Within HSE06, Vac<sub>La</sub><sup>0</sup> (site 2 of 5) in La<sub>14</sub>InSn in P4/mmm, #123 (32 atoms/cell) is found to have a density of states within about 0.4 eV of the Fermi level of 1.109 states/eV per atom.